First-principles data

| compound | system | method | remark | result |
|---|---|---|---|---|
| InGaO₃(101̄2)/HgCdTe₂(001) [zincblende (100)] | - | r2SCAN+rVV10 with HSE06 band edges | - | barrier height for holes going from InGaO₃ to HgCdTe₂ -3.18 eV; barrier height for electrons going from HgCdTe₂ to InGaO₃ -0.32 eV |
| TaNi₂(001)/Ba₃Nb₂O₈(0001) stack | - | r2SCAN+rVV10 | - | minimum distance across the interface d_min 1.97 angstrom; interface dipole potential 4.16 eV |
| MoSi2 on Si(001), with segregated Er | - | r²SCAN | - | γ_int 1.34 J m⁻² |
| Zr_Ni substitutional defect at the interface between NiSi(001) and Si(001) | 1.12×10¹⁴ per cm² | r²SCAN | another sort of site lies lower; the contact is strongly strained; an idealized interface; this method failed its lab check | E_seg (relative to bulk NiSi) -2.51 eV |
| β-AlGaO₃/β-Al₁.₂₅In₀.₂₅Ga₀.₅O₃ interface (substrate: β-AlGaO₃(010)) | - | a dielectric-dependent hybrid + SOC | - | barrier height for electrons going from β-AlGaO₃ to β-Al₁.₂₅In₀.₂₅Ga₀.₅O₃ -0.413 eV; computed bandgap of β-AlGaO₃ 6.405 eV; computed bandgap of β-Al₁.₂₅In₀.₂₅Ga₀.₅O₃ 6.107 eV |
| GaAs/In0.3125Ga0.6875As0.125P0.875 on GaAs(001) | - | HSE06 + SOC | - | barrier height for electrons going from GaAs to In₀.₃₁₂₅Ga₀.₆₈₇₅As₀.₁₂₅P₀.₈₇₅ 0.195 eV; barrier height for holes going from GaAs to In₀.₃₁₂₅Ga₀.₆₈₇₅As₀.₁₂₅P₀.₈₇₅ 0.342 eV; computed bandgap of GaAs 1.304 eV; computed bandgap of In₀.₃₁₂₅Ga₀.₆₈₇₅As₀.₁₂₅P₀.₈₇₅ 1.842 eV |
| Al0.4375Ga0.5625As/In0.25Al0.5625Ga0.1875As on GaAs(001) | - | HSE06 + SOC | - | barrier height for electrons going from Al₀.₄₃₇₅Ga₀.₅₆₂₅As to In₀.₂₅Al₀.₅₆₂₅Ga₀.₁₈₇₅As -0.111 eV; barrier height for holes going from Al₀.₄₃₇₅Ga₀.₅₆₂₅As to In₀.₂₅Al₀.₅₆₂₅Ga₀.₁₈₇₅As -0.026 eV; computed bandgap of Al₀.₄₃₇₅Ga₀.₅₆₂₅As 1.916 eV; computed bandgap of In₀.₂₅Al₀.₅₆₂₅Ga₀.₁₈₇₅As 1.779 eV |
| amorphous La0.6Ga0.4O1.5 on Si | - | r2SCAN with hybrid band edges | a learned potential made the glass; this method failed its lab check | barrier height for electrons going from Si to La₀.₆Ga₀.₄O₁.₅ 1.257 eV; barrier height for holes going from Si to La₀.₆Ga₀.₄O₁.₅ 2.986 eV |